{"formula": "gold atom replacing molybdenum in a free-standing 2H-MoSe2 monolayer", "xc": "HSE06", "remark": "such sites, shapes and spins missed their lab check", "M_tot (spin only, q = +2) [Bohr magnetons]": 3, "d(Au–Se) to the nearest neighbour at q = +2 [Å]": 2.49, "Bader charge of the Au atom in charge state +2 [e]": -0.02, "d(Au–Se) to the nearest neighbour at q = +1 [Å]": 2.48, "Bader charge of the Au atom in charge state +1 [e]": 0.01, "d(Au–Se) to the nearest neighbour at q = 0 [Å]": 2.46}
{"formula": "Sn_Ga with added F near the a-Al2O3/a-InGaZnO4 interface", "case": "0.6 Å into the amorphous InGaZnO4 from interface 1", "xc": "HSE06", "remark": "one site in one model", "net spin magnetic moment in charge state 0 [Bohr magnetons]": 0.00}
{"formula": "an O vacancy with added 2 H near the interface of amorphous Al2O3 on bixbyite In2O3(001)", "case": "0.1 Å into the amorphous Al2O3 from interface 1", "xc": "HSE06", "remark": "one site in one model; the passivant doesn't stay bonded at the defect", "net spin magnetic moment in charge state +3 [Bohr magnetons]": 1, "peak single-atom spin from Hirshfeld population analysis, on In, in the +3 charge state [Bohr magnetons]": 0.37}
{"formula": "scandium atom replacing tungsten in a free-standing 2H-WSe2 monolayer", "xc": "HSE06", "remark": "such sites, shapes and spins missed their lab check", "M_tot (spin only, q = -2) [Bohr magnetons]": 1, "d(Sc–Se) to the nearest neighbour at q = -2 [Å]": 2.59, "Bader charge of the Sc atom in charge state -2 [e]": 1.65}
{"formula": "Se-site Te in free-standing GaSe single layer", "xc": "HSE06", "remark": "such sites, shapes and spins missed their lab check", "M_tot (spin only, q = -1) [Bohr magnetons]": 1, "d(Te–Ga) to the nearest neighbour at q = -1 [Å]": 2.63, "Bader charge of the Te atom in charge state -1 [e]": -0.53}
{"formula": "isolated Br atom on a freestanding graphene monolayer with a single C vacancy defect", "case": "at the transition state for passing through", "xc": "rev-vdW-DF2 on r2SCAN+rVV10 geometries", "net spin moment [Bohr magnetons]": 1}
{"formula": "interstitial Ag atom in hydrogenated amorphous silicon containing 10 at.% hydrogen", "case": "charge 0, mean over cells' lowest sites", "xc": "r2SCAN", "remark": "a learned potential made the glass; charge or spin leaves the guest in some cells", "net magnetic moment (spin) [Bohr magnetons]": 1}
{"formula": "S vacancy filled by CH in a freestanding 2H-WS2 monolayer", "xc": "HSE06", "remark": "such sites, shapes and spins missed their lab check", "M_tot (spin only, q = 0) [Bohr magnetons]": 1, "M_tot (spin only, q = -1) [Bohr magnetons]": 0.0}